{"compound": "ZrB2 (zirconium diboride)", "space_group": "#191", "system": "H hopping between interstitial positions, at the top of the highest barrier on the 3D diffusion pathway, 2 B neighboring H", "method": "r2SCAN meta-GGA", "shortest H-B distance [Å]": 1.28, "distance of H from the nearest ideal B site [Å]": 1.04, "length of H's hop [Å]": 1.24}